W2MoS4Se2 [#156], under uniaxial strain of -2% in the [0001] direction by PBE+D3(BJ) → mean transverse normal strain 0.131 %
RuIn3 [#136], under uniaxial strain of +1.5% in the [001] direction by DFT-r2SCAN → mean transverse normal strain -0.438 %
ordered SnS1.75Se0.25 [#160], under uniaxial strain of +1.5% in the [1-100] direction by DFT-PBE → mean transverse normal strain -0.324 %
YScAlN3 [#156], under uniaxial strain of +1.6% in the [1-100] direction by DFT-PBE → mean transverse normal strain -0.409 %
AgAu2Sn [#25], under uniaxial strain of +3.6% in the [010] direction by DFT-r2SCAN → mean transverse normal strain -1.554 %
wurtzite ZnS [#186], under uniaxial strain of -3.6% in the [11-20] direction by DFT-PBEsol → mean transverse normal strain 1.049 %
ScAg2 [I4/mmm], +1.5% uniaxial strain along [110] by DFT-PBE → mean transverse normal strain -0.264 %
wurtzite AlAs [#186], under uniaxial strain of -0.75% in the [1-100] direction by DFT (LDA) → mean transverse normal strain 0.194 %